Simulation summary

Sc4InGeN2 (space group P-6m2) / r2SCAN / interband ε2 (3 eV) 11 / interband ε2 (5 eV) 8.1
tetragonal Cu4LaP3 (space group #129) / r2SCAN / interband ε2 (0.5 eV) 6.2 / interband ε2 (0.75 eV) 7.2 / interband ε2 (1 eV) 2.5 / interband ε2 (1.25 eV) 6.1 / interband ε2 (1.5 eV) 20 / interband ε2 (2 eV) 19